Calculated properties

According to r2SCAN+rVV10, CaN2Ta in No. 166 has a density of 8.67 g/cm³, an energy relative to competing phases of -15 meV per atom, a cohesive energy Ec of 6.52 eV atom⁻¹ and a density of states at the Fermi energy of 0.30 per eV per atom. At the r2SCAN+rVV10 level, BaSrI4 in P212121 shows a net spin moment of 0.00 Bohr magnetons per atom.